Ni2SnAs(001) surface (space group Pmmn, orthorhombic) (13.0 Å slab) was studied in r2SCAN, where its work function equals 4.5 eV.

Co4CuGa5 (space group P4/mmm) was studied in PBEsol, where its net magnetic moment equals 0.0 μB/atom.

Within HSE06, a neutral vacant Te site (next to 5 Pb and 1 Sr) in SrPb3Te4 (space group Cmmm, orthorhombic) (32-site supercell, all Δμ = 0 relative to the elemental phases) (remark: doubtful: it includes the strain energy of another functional's geometry) is found to have a formation energy of 2.6 eV.

Within HSE06, a neutral vacant Ti site (6-fold site) in Ti7Al6 (space group R-3m, rhombohedral) (Al-rich environment, 52 atoms per supercell) (remark: doubtful: it includes the strain energy of another functional's geometry) is found to have a formation energy of 0.8 eV.

ordered Ga0.6Al0.4P0.4Sb0.6(11-20) surface (space group R3m, rhombohedral) (6.2 Å slab) was studied in HSE06, where its calculated band gap equals 0.7 eV.

The (010) surface of Mg2MnGaN4 (space group Pmn21) (11.4 Å film) was studied in PBEsol, where its calculated band gap equals 0.0 eV.

Pt5Au4 (space group I4/mmm, tetragonal) was studied in r2SCAN, where its lattice constant a equals 8.577 Å and its lattice constant c equals 3.967 Å.

A neutral vacant Sb site (site 4 of 5) in ordered In0.6Ga0.2Al0.2Sb (space group Imm2, orthorhombic) (30-atom supercell) was studied in HSE06, where its calculated widest gap near the Fermi level equals 0.447 eV and its calculated gap between filled and empty levels equals 0.000 eV.

S substituting for As (next to 2 Cu and 2 Ge) in CuGe2As3 (space group Cm) (1 in 15) was studied in r2SCAN, where its substitution energy equals -0.1 eV.

Within LDA, Ti2Pt3Zn2(0001) surface (space group R-3m, rhombohedral) (13.2 Å slab) is found to have a density of states within about 0.2 eV of the Fermi level of 0.501 states/eV per atom.

Within r2SCAN, C substituting for N (next to 6 Mo) in TiMo3N4 (space group P63/mmc) (12.5% C) is found to have a density of states within about 0.4 eV of the Fermi level of 0.414 states/eV per atom.

Within PBEsol, CaNiGa4 (space group Pmma, orthorhombic) is found to have a lattice constant a of 7.540 Å, a lattice constant b of 3.947 Å and a lattice constant c of 6.822 Å.

A sheet of CuRuBr6 (space group C2/m, monoclinic) (number of layers: 2) was studied in rVV10, where its net magnetic moment equals 0.4 μB/atom.

Within N12, a sheet of 12H-CdI2 (space group P-3m1) (1 layer) (remark: doubtful: it includes the strain energy of another functional's geometry) is found to have a formation energy of -0.6 eV/atom.

A neutral vacant Si site (5-fold site) in ZrPd2Si2 (space group Cmc21, orthorhombic) (30-site supercell, all Δμ = 0 relative to the elemental phases) was studied in r2SCAN+D3(BJ)-ATM, where its formation energy equals 2.2 eV.

A neutral vacant Ca site in CaRh2Ge2 (space group P4/nmm, tetragonal) (30-site supercell, all Δμ = 0 relative to the elemental phases) was studied in HSE06 (remark: doubtful: it includes the strain energy of another functional's geometry), where its formation energy equals 3.4 eV.